Compound	System	Theory	Remark	Result
fluorine-terminated silicon (110) with one Si-F bond per top-layer atom	etch step (*Si)(*SiF)2SiF + H2O(g) → (*Si)(*SiF)SiF(OH) + *SiHF (H2O breaking the Si-Si chain bond), 1.25 nm² cell	RPBE//r2SCAN+rVV10	r2SCAN+rVV10 missed its lab check on barriers	E_a (from the adsorbed state) 3.01 eV; ΔE_TS vs. isolated reactants 3.03 eV; backward activation energy E_a,b 2.37 eV
a-SiO₂ with Si-CH₃ species at an areal density of 4.1 nm⁻²	etch step (*O)3Si(CH3) + HF(g) + HF(g) → (*O)2SiF(CH3) + *OH + HF(g) (HF breaking the Si-O back bond, with a second HF as the proton's relay), at the Si that starts bonded to O at 1.61, O at 1.64, O at 1.66 and C at 1.84 Å, whose 1.66 Å bond breaks, 1.45 nm² cell	r2SCAN+rVV10	this method missed its lab check on barriers; may include the release of crowding strain; one patch of a glass that a learned potential made; one site of one small amorphous model	E_a (from the adsorbed state) 1.03 eV; ΔE_TS vs. isolated reactants 0.05 eV; activation energy of the reverse reaction starting from the adsorbed products 2.11 eV